Calculated properties

At the r2SCAN level, tetragonal Cd2GeS4 [I-42m] shows a volume of 25.4 Å³/atom.
According to LDA, tetragonal Co9ZnGa2 [P4/mmm] (ε_biax = -4.5% in the (001) plane) has a net magnetic moment of 0.98 μB/atom.
At the MACE-MPA-0+D3(BJ) (machine-learned potential) level, orthorhombic NaS2TaO7 [Cmcm] (remark: without LO-TO splitting) shows a highest zone-center phonon frequency of 999 cm-1.
At the r2SCAN level, monoclinic IrPTe [P2_1/c] shows a hole mass (harmonic mean over directions) of 0.344 m_e, a shear modulus (Hill average) of 97.89 GPa, a Young's modulus (Hill average) of 242.5 GPa, a Poisson's ratio (Hill average) of 0.239 and a longitudinal speed of sound in a polycrystal of 5.329 km/s.
According to PBEsol, triclinic ordered RbTe0.5Se0.5S2 [P1] (uniaxially strained by +2.4% along [001]) has a mean electron effective mass of 0.86 m_e.
At the PBEsol level, tetragonal TiPdSi [P4/nmm] (remark: doubtful: the cell is unstable against strain in DFT) shows an elastic constant C11 of 163.9 GPa, an elastic constant C12 of 161.5 GPa, an elastic constant C13 of 117.2 GPa, an elastic constant C33 of 318.9 GPa and an elastic constant C44 of -138.9 GPa.
At the PBEsol level, monoclinic Ag4Bi [C2/m] shows a bulk modulus of 94 GPa.
According to HSE06, Sn2Ge2SeTe3 [Pm] has a computed smallest direct gap of 0.926 eV.